DFT results

optB88-vdW//r2SCAN+rVV10 predicts that the reaction [C2H3O2]* + HfCp(NMe2)3 → NMe2* + [C2H3O2]Hf(C5H5)(NMe2)2* (HfCp(NMe2)3 = (cyclopentadienyl)tris(dimethylamido)hafnium) at a full inhibitor layer of acetic acid (bound by AcOH → C2H3O2* + ½ H2; 7.6 per nm²) on clean Ru(0001) surface (1.57 nm² of surface per supercell) (remark: not checked against measurements; from a constrained structure, not a true saddle) has a transition-state energy relative to the separated reactants of 5.45 eV and an activation energy E_a referenced to the adsorbed state of 6.23 eV.
ωB97M-V//r2SCAN+rVV10 predicts that the reaction O-[C3H9Si]* + WF6 → O-WF5* + [C3H9Si]F at a full inhibitor layer of (dimethylamino)trimethylsilane (bound by SiMe3(NMe2) + H* → SiC3H9* + C2H7N; 2.8 per nm²) on a-SiO₂ (4.1 OH/nm²) (1.45 nm² of surface per supercell) (remark: not checked against measurements; one patch of a glass that a learned potential made; the slab has a lower form) has a transition-state energy relative to the separated reactants of 1.14 eV, an activation energy E_a referenced to the adsorbed state of 1.48 eV, a reaction energy from the separated reactants to the adsorbed products of -0.38 eV and a reaction energy between isolated reactants and isolated products of -0.29 eV.
optB88-vdW//r2SCAN+rVV10 predicts that the reaction N-H* + MoCp2H2 → N-MoH(C5H5)2* + H2 (MoCp2H2 = bis(cyclopentadienyl)dihydridomolybdenum) at a full inhibitor layer of acetylacetone (enol) (bound by Hacac + NH2* → C5H7O2* + NH3; 3.4 per nm²), less one molecule per cell, on NH₂/NH-terminated amorphous Si₃N₄ (4.3 NH₂/nm², 4.3 NH/nm²) (1.16 nm² of surface per supercell) (remark: not checked against measurements; a spectator ligand has slipped on or left its metal; an unconfirmed saddle; its edge-sharing tetrahedra may be unusually reactive; one patch of a glass that a learned potential made; the slab has a lower form) has a transition-state energy relative to the separated reactants of 2.27 eV, an activation energy E_a referenced to the adsorbed state of 3.20 eV and a shift of the transition-state energy by the inhibitor, inhibited less uninhibited surface, each at its best site of 0.69 eV.